- TaMoN$_{2}$ (P$\bar{6}$m2, hexagonal), using the TaNbN$_{2}$ cell parameters: PBE density of states N(E) averaged over approximately E$_{F}$ ± 0.2 eV 0.496 states/eV per atom, ⟨v$_{F}$⟩ 4.413 10⁵ m/s
- Ti$_{2}$WNiSi$_{4}$ (Pm, monoclinic), under biaxial strain of +2.4% in the (001) plane, other dimensions fixed: PBEsol density of states N(E) averaged over approximately E$_{F}$ ± 0.2 eV 0.527 states/eV per atom, mean in-plane stress σ$_{∥}$ (positive = tensile) 8.974 GPa
- AgGaSeTe (Cm, monoclinic), using the InGaSeTe cell parameters: PBEsol+D3(BJ) density of states N(E) averaged over approximately E$_{F}$ ± 0.2 eV 0.584 states/eV per atom, ⟨v$_{F}$⟩ 4.375 10⁵ m/s
- TiMoN$_{2}$ (P3m1, trigonal): PBE density of states N(E) averaged over approximately E$_{F}$ ± 0.2 eV 0.523 states/eV per atom, spin polarization near E$_{F}$ -8.98 %, maximum site-projected spin moment 0.221 μB
- AuCuSnBi (Pmm2, orthorhombic): WC density of states N(E) averaged over approximately E$_{F}$ ± 0.2 eV 0.413 states/eV per atom
- NbSSe, freestanding sheet: r2SCAN density of states N(E) averaged over approximately E$_{F}$ ± 0.2 eV 0.876 states/eV per atom
- ReSSe (P$\bar{3}$m1, trigonal): optB88-vdW density of states N(E) averaged over approximately E$_{F}$ ± 0.2 eV 0.830 states/eV per atom, Voigt–Reuss–Hill shear modulus 18.28 GPa, Young's modulus E in the Hill approximation 48.14 GPa, c$_{11}$ 81.32 GPa, c$_{12}$ 33.31 GPa, c$_{13}$ 27.38 GPa
- ReFe2Si (Fm-3m): WC density of states N(E) averaged over approximately E$_{F}$ ± 0.2 eV 0.741 states/eV per atom, ⟨v$_{F}$⟩ 2.919 10⁵ m/s, spin polarization near E$_{F}$ 64.47 %, maximum site-projected spin moment 1.199 μB
- LiZn$_{3}$B (P6/mmm, hexagonal), under an applied pressure of 3 GPa: PBEsol (remark: doubtful) density of states N(E) averaged over approximately E$_{F}$ ± 0.2 eV 0.241 states/eV per atom
- WReS$_{2}$Te$_{2}$ (P$\bar{6}$m2, hexagonal): rev-vdW-DF2 density of states N(E) averaged over approximately E$_{F}$ ± 0.2 eV 0.434 states/eV per atom
- CuSn$_{4}$AuBi$_{4}$ (C2, monoclinic), under biaxial strain of +2.4% in the (001) plane, other dimensions fixed: PBE+D3(BJ) density of states N(E) averaged over approximately E$_{F}$ ± 0.2 eV 0.547 states/eV per atom
- Sr$_{2}$PdCdO$_{4}$ (P4/mmm, tetragonal): r2SCAN (remark: doubtful) density of states N(E) averaged over approximately E$_{F}$ ± 0.2 eV 0.161 states/eV per atom